Computed values

We ran DFT-PBEsol on GePb2S4 (P21/m, No. 11) and found that its calculated Eg^dir is 1.388 eV. When GePb2S4 (α, monoclinic, P21/c) is measured, the band gap is 2.29 eV.
We ran DFT-HSE06 on La3N3Ni (P4/mmm, No. 123) and found that its density of states within about 0.2 eV of the Fermi energy is 0.112 states/eV per atom, its Hill shear modulus is 59.35 GPa, its Young's modulus (Voigt–Reuss–Hill average) is 154.1 GPa, its elastic stiffness constant C11 is 221.6 GPa, its elastic stiffness constant C12 is 73.53 GPa and its elastic stiffness constant C13 is 71.31 GPa.
When CSi (P3m1, No. 156) is calculated with DFT (LDA), the calculated VBM–CBM gap is 1.8 eV. Experimentally, CSi (α (wurtzite), P63mc) has a band gap of 3.3 eV (indirect).
When In3Sc5 (Cmmm, No. 65) is calculated with DFT-r2SCAN (remark: doubtful: it relaxed to a cell whose proportions differ from the given one's by over 8%; without LO-TO splitting), the highest phonon wavenumber at q = 0 (without LO–TO splitting) is 237 1/cm.
When O2Se (Fdd2, No. 43) is calculated with DFT-r2SCAN, the directional harmonic mean hole mass ⟨1/mh*⟩⁻¹ is 1.754 m_0.
We ran optPBE-vdW on GePd7 (Fm-3m, No. 225) (biaxially strained by +2.4% in the (001) plane, cell otherwise fixed) and found that its density of states within about 0.2 eV of the Fermi energy is 1.432 states/eV per atom, its strain energy per atom is 16.60 meV per atom and its avg. in-plane stress (+ = tension) is 6.744 GPa.
We ran DFT-PBEsol on Pb3SSe2 (P-3m1, No. 164) (biaxially strained by +1.5% in the (0001) plane) and found that its strain energy per atom is 2.746 meV per atom and its avg. in-plane stress (+ = tension) is 1.113 GPa.
We ran PBEsol+D3(BJ) on inverse perovskite BaH3Li and found that its static εr is 13.
When CrF6GaIn (C2, No. 5) is calculated with PET-OMat-S (machine-learned potential), the K0 is 29 GPa.
When C4H4As8 (P21/c, No. 14) is calculated with r2SCAN+D3(BJ)-ATM, the atomic volume is 18 A^3/atom.
When MgGeO3 (Pbca) (-0.75% biaxial strain in the (001) plane) is calculated with r2SCAN+D3(BJ)-ATM, the electron band mass is 0.39 m_0.
We ran DFT-r2SCAN on SiO2 (Cc) (+1.5% biaxial strain in the (001) plane) and found that its electron band mass is 0.56 m_0. When SiO2 (amorphous) is measured, the electron mass is 0.5 m_e (film, tunnelling effective mass, thermally grown thin oxide, Fowler-Nordheim tunnelling).
When Pt7In (Fm-3m) is calculated with DFT-r2SCAN, the K0 is 246 GPa.
When C6HCl2N3O6 (C2, No. 5) (under an applied pressure of 1.5 GPa) is calculated with LMBJ, the calculated Eg^dir is 3.356 eV.
We ran DFT-PBEsol on MoNb (Pm-3m, No. 221) (remark: without LO-TO splitting) and found that its highest phonon wavenumber at q = 0 (without LO–TO splitting) is 257 1/cm.
We ran HSE06+D3 on C6N4 (Pm-3m, No. 221) and found that its calculated Eg^dir is 4.686 eV.